Computed values

[r2SCAN+SOC] C16H20FeN14S2 [P-1], valence-band holes (remark: The holes are so heavy that they may hop rather than move in bands, which the calculation assumes): thermopower at 300 K for a doping level of 1e+18 cm⁻³ = 743 μV K⁻¹, thermopower at 300 K for a doping level of 1e+19 cm⁻³ = 544 μV K⁻¹, thermopower at 300 K for a doping level of 1e+20 cm⁻³ = 345 μV K⁻¹, thermopower at 300 K for a doping level of 1e+21 cm⁻³ = 140 μV K⁻¹
[r2SCAN] Zn4P6N12Se [I-43m]: averaged Zn self-IFC = 150 N/m, averaged P self-IFC = 781 N/m, averaged N self-IFC = 458 N/m, averaged Se self-IFC = 142 N/m
[r2SCAN] orthorhombic PdGe, 300 K: third-order force as a percentage of the second-order force for classical thermal displacements = 21, percent of heat-carrying phonon scattering due to four-phonon processes = 7, percentage of κ_lat carried by phonon coherences = 4
[r2SCAN] La3AgGeS7 [P6_3]: one-dimensional rms displacement of Ag atoms at 298 K = 0.113 Å, one-dimensional rms displacement of La atoms at 298 K = 0.088 Å, one-dimensional rms displacement of Ge atoms at 298 K = 0.085 Å, one-dimensional rms displacement of S atoms at 298 K = 0.094 Å
[HSE06+SOC] BaSrGaGeN [P21/m]: intrinsic electron or hole concentration at 300 K = 1.6e+16 per cm³, intrinsic electron or hole concentration at 600 K = 1.6e+18 per cm³, intrinsic electron or hole concentration at 900 K = 1e+19 per cm³
[HSE06+SOC] BaGa2Sb2O7 [R32], valence-band holes: maximum PF/τ at 300 K = 5.5 ×10¹⁰ W/(m K² s), maximum PF/τ at 600 K = 15 ×10¹⁰ W/(m K² s), maximum PF/τ at 900 K = 21 ×10¹⁰ W/(m K² s)
[r2SCAN] InAl11O17 [P63/mmc]: maximum phonon frequency = 1043 1/cm, average phonon wavenumber = 477 1/cm, ΘD from the first moment of the phonon DOS = 915 K, largest phonon band gap = 124 1/cm, ZPVE = 88.7 meV/atom, specific heat at constant volume at 298 K = 0.687 J/(g K)
[r2SCAN and r2SCAN+rVV10] WSe2 [P63mc]: maximum Pockels coefficient r_max = 0.62 pm/V, maximum n³r = 9.41 pm/V, largest electro-optic n³r normalised to the permittivity along the field = 1.54 pm/V
[r2SCAN+U] VO2(M1) [P21/c]: average phonon frequency of the V atoms = 282 1/cm, average phonon frequency of the O atoms = 434 1/cm
[r2SCAN] Tb3WO6(BO3) [P63]: 11 component of the elastic stiffness tensor in Voigt notation = 235 GPa, 12 component of the elastic stiffness tensor in Voigt notation = 96.2 GPa, 13 component of the elastic stiffness tensor in Voigt notation = 90.2 GPa, 33 component of the elastic stiffness tensor in Voigt notation = 250 GPa, 44 component of the elastic stiffness tensor in Voigt notation = 60.7 GPa
[r2SCAN+SOC] Cd4Te3S [Pmm2] (remark: The undoped crystal's own electrons and holes change the coefficient by 10 μV/K or more up to 10¹⁸ per cm³ at 900 K, and the second set's often at heavier doping and lower temperature too. Those values hang on the gap, and on giving electrons and holes the same relaxation time. r2SCAN usually makes a gap too narrow. HSE06 gives these bands a gap of 1.15 eV): intrinsic Seebeck coefficient at 600 K = -450 μV K⁻¹, intrinsic Seebeck coefficient at 900 K = -312 μV K⁻¹
[r2SCAN+SOC] SrLa2WO7 [P21/c], electrons (remark: The electrons are so heavy that they may hop rather than move in bands, which the calculation assumes): thermopower at 900 K for a doping level of 1e+18 cm⁻³ = -820 μV K⁻¹, thermopower at 900 K for a doping level of 1e+19 cm⁻³ = -621 μV K⁻¹, thermopower at 900 K for a doping level of 1e+20 cm⁻³ = -423 μV K⁻¹, thermopower at 900 K for a doping level of 1e+21 cm⁻³ = -224 μV K⁻¹
[r2SCAN] potassium lutetium sulfide KLuS2 [R-3m]: shortest Lu–S distance = 2.71 Å, shortest K–S distance = 3.17 Å
[r2SCAN+SOC] BaSr4S5 [Immm], holes: thermopower at 900 K for a doping level of 1e+18 cm⁻³ = 761 μV K⁻¹, thermopower at 900 K for a doping level of 1e+19 cm⁻³ = 563 μV K⁻¹, thermopower at 900 K for a doping level of 1e+20 cm⁻³ = 366 μV K⁻¹, thermopower at 900 K for a doping level of 1e+21 cm⁻³ = 179 μV K⁻¹
[r2SCAN+rVV10 and r2SCAN] Mo2TeSe3 [P3m1] (remark: signs depend on the cell's orientation): piezo constant e15 = -0.03 C m⁻², piezo constant e22 = 0.04 C m⁻², piezo constant e31 = -0.02 C m⁻², piezo constant e33 = -0.16 C m⁻²
[r2SCAN+rVV10] strontium europium chloride Sr3EuCl8 [I4/mmm], 300 K: phonon thermal conductivity = 2.5 W m⁻¹ K⁻¹, lattice contribution to thermal conductivity in the isotopically pure limit = 2.5 W m⁻¹ K⁻¹, phonon thermal conductivity for a grain size of 100 nm = 2.0 W m⁻¹ K⁻¹, thermal diffusivity of the lattice = 1.7 mm²/s, isochoric volumetric heat capacity = 1.43 MJ/(m³ K), heat-capacity-weighted anharmonic linewidth (% of frequency) = 4.5
[r2SCAN and r2SCAN+rVV10] SrAs2O4 [C2]: maximum Pockels coefficient r_max = 4.34 pm/V, maximum n³r = 27.9 pm/V, largest electro-optic n³r normalised to the permittivity along the field = 2.87 pm/V
[HSE06+SOC] strontium silver scandium telluride SrAgScTe3 [P2_1/m]: undoped Seebeck coefficient at 600 K in the density-of-states scattering model = 74 μV K⁻¹, undoped Seebeck coefficient at 900 K in the density-of-states scattering model = -48 μV K⁻¹
[HSE06+SOC] C4H6ClLiO6 [P-1], holes (remark: The holes are so heavy that they may hop rather than move in bands, which the calculation assumes): thermopower at 300 K for a doping level of 1e+18 cm⁻³ = 809 μV K⁻¹, thermopower at 300 K for a doping level of 1e+19 cm⁻³ = 611 μV K⁻¹, thermopower at 300 K for a doping level of 1e+20 cm⁻³ = 412 μV K⁻¹, thermopower at 300 K for a doping level of 1e+21 cm⁻³ = 213 μV K⁻¹
[HSE06+SOC] C18H15AgN4O4 [P-1], free carriers (electrons) (remark: The electrons are so heavy that they may hop rather than move in bands, which the calculation assumes): thermopower at 600 K for a doping level of 1e+18 cm⁻³ = -760 μV K⁻¹, thermopower at 600 K for a doping level of 1e+19 cm⁻³ = -562 μV K⁻¹, thermopower at 600 K for a doping level of 1e+20 cm⁻³ = -363 μV K⁻¹, thermopower at 600 K for a doping level of 1e+21 cm⁻³ = -155 μV K⁻¹
[HSE06+SOC] Ag2GeP2 [I-42d], free carriers (electrons): thermopower at 600 K for a doping level of 1e+18 cm⁻³ = -92 μV K⁻¹, thermopower at 600 K for a doping level of 1e+19 cm⁻³ = -206 μV K⁻¹, thermopower at 600 K for a doping level of 1e+20 cm⁻³ = -69 μV K⁻¹
[r2SCAN+SOC] CsAl(NH2)4 [P4/n], valence-band holes (remark: The holes are so heavy that they may hop rather than move in bands, which the calculation assumes): thermopower at 900 K for a doping level of 1e+18 cm⁻³ = 821 μV K⁻¹, thermopower at 900 K for a doping level of 1e+19 cm⁻³ = 623 μV K⁻¹, thermopower at 900 K for a doping level of 1e+20 cm⁻³ = 424 μV K⁻¹, thermopower at 900 K for a doping level of 1e+21 cm⁻³ = 221 μV K⁻¹
[r2SCAN and r2SCAN+rVV10] C5H11KO8S [P21]: clamped-ion dielectric permittivity ε(∞) = 2.52, lattice contribution to the static dielectric constant = 1.98, refractive index n = 1.59, Δn = 0.028, electronic zero-frequency reflectivity R(0) = 0.051, αe = 17.8 Å³ per formula unit
[r2SCAN+rVV10 and r2SCAN] Ag2HgGeTe3S [Cm] (remark: signs depend on the cell's orientation): piezo constant e11 = -0.85 C m⁻², piezo constant e12 = 0.29 C m⁻², piezo constant e13 = -0.05 C m⁻², piezo constant e15 = 0.11 C m⁻², piezo constant e24 = -0.11 C m⁻², piezo constant e26 = -0.06 C m⁻²